We ran PET-OMat-S (machine-learned potential) on orthorhombic AlZn2SrSi (space group Imm2) and found that its formation enthalpy is -0.32 eV/atom. When monoclinic ordered Sr0.5Ca0.5BiF5 (space group C2) is calculated with SOGGA, the formation enthalpy is -3.03 eV/atom.